First-principles data

substitution step from [Si(OH)4] + C2H5NO2 to [Si(C2H4NO2)(OH)3] + H2O in water, ligand, in any protonation state: acetohydroxamate; PBE0-D3(BJ)/SMD//B3LYP-D4 with no outer waters (remark: not checked against measurements, and ωB97M-V/SMD's mean absolute error on binding constants is 8.1 log units); log10 of the equilibrium constant at 25 °C -2.0
aqueous equilibrium [B(OH)4]⁻ + C3H4O4 ⇌ [B(C3H2O4)(OH)2]⁻ + 2 H2O, ligand, in any protonation state: malonate; PBE0-D3(BJ)/SMD//B3LYP-D4 with no outer waters (remark: not checked against measurements, and ωB97M-V/SMD's mean absolute error on binding constants is 8.1 log units); log10 of the equilibrium constant at 25 °C 12.2
reaction [WOF4(OH)]⁻ + HF ⇌ [WOF5]⁻ + H2O in aqueous solution; r²SCAN-D4/SMD//B3LYP-D4 with no outer waters (remark: not checked against measurements, and ωB97M-V/SMD's mean absolute error on binding constants is 8.1 log units); log10 of the equilibrium constant at 25 °C 3.8
the aqueous equilibrium [VO2(H2O)4]⁺ + Cl⁻ + H⁺ ⇌ [VOCl(OH)(H2O)3]⁺ + H2O; ωB97M-V/SMD//B3LYP-D4 with 12 explicit outer waters (remark: not checked against measurements, and ωB97M-V/SMD's mean absolute error on binding constants is 1.8 log units); log10 of the equilibrium constant at 25 °C -5.2; standard Gibbs energy of reaction at 25 °C 29.7 kJ/mol
substitution step from [MoO2(O2)(H2O)2] + H2O2 to [MoO(O2)2(H2O)2] + H2O in water, ligand, in any protonation state: peroxide; ωB97M-V/SMD//B3LYP-D4 with 12 explicit outer waters plus a DLPNO-CCSD(T) correction found without them (remark: not checked against measurements, and ωB97M-V/SMD's mean absolute error on binding constants is 1.8 log units); log10 of the equilibrium constant at 25 °C 6.7
binding of HF to [MoO2F4]²⁻ in water to give [MoOF5(OH)]²⁻; r²SCAN-D4/SMD//B3LYP-D4 with no outer waters (remark: not checked against measurements, and ωB97M-V/SMD's mean absolute error on binding constants is 8.1 log units); log10 of the equilibrium constant at 25 °C -9.3
substitution step from [Zr(OH)4(H2O)2] + C2H4O2 to [Zr(C2H3O2)(OH)3(H2O)2] + H2O in water, ligand, in any protonation state: acetate; r²SCAN-D4/SMD//B3LYP-D4 with 12 explicit outer waters (remark: not checked against measurements, and ωB97M-V/SMD's mean absolute error on binding constants is 1.8 log units); log10 of the equilibrium constant at 25 °C 3.7
the aqueous equilibrium [Hf(OH)2(H2O)6]²⁺ + HSO4⁻ + H⁺ ⇌ [Hf(SO4)(H2O)7]²⁺ + H2O, ligand, in any protonation state: sulfate; LC-ωPBE-D3(BJ)/SMD//B3LYP-D4 with no outer waters and a literature proton hydration energy (remark: not checked against measurements, and ωB97M-V/SMD's mean absolute error on binding constants is 8.1 log units); log10 of the equilibrium constant at 25 °C 6.8
reaction [SbF3(OH)3]⁻ + HF ⇌ [SbF4(OH)2]⁻ + H2O in aqueous solution; PBE0-D3(BJ)/SMD//B3LYP-D4 with 12 explicit outer waters (remark: not checked against measurements, and ωB97M-V/SMD's mean absolute error on binding constants is 1.8 log units); log10 of the equilibrium constant at 25 °C 1.1
the aqueous equilibrium [ReO3(OH)(H2O)] + HF ⇌ [ReO3F(H2O)2]; ωB97M-V/SMD//B3LYP-D4 with 12 explicit outer waters (remark: not checked against measurements, and ωB97M-V/SMD's mean absolute error on binding constants is 1.8 log units; a species may have a lower form); log10 of the equilibrium constant at 25 °C 4.1; standard Gibbs energy of reaction at 25 °C -23.2 kJ/mol
substitution step from [Sb(OH)3] + C6H6O2 to [Sb(C6H4O2)(OH)(H2O)] + H2O in water, ligand, in any protonation state: catecholate; LC-ωPBE-D3(BJ)/SMD//B3LYP-D4 with no outer waters (remark: not checked against measurements, and ωB97M-V/SMD's mean absolute error on binding constants is 8.1 log units); log10 of the equilibrium constant at 25 °C 1.2
aqueous equilibrium [Zr(OH)4(H2O)2] + H2NSO3⁻ + H⁺ ⇌ [Zr(H2NSO3)(OH)3(H2O)3], ligand, in any protonation state: sulfamate; r²SCAN-D4/SMD//B3LYP-D4 with 12 explicit outer waters (remark: not checked against measurements, and ωB97M-V/SMD's mean absolute error on binding constants is 1.8 log units); log10 of the equilibrium constant at 25 °C 4.7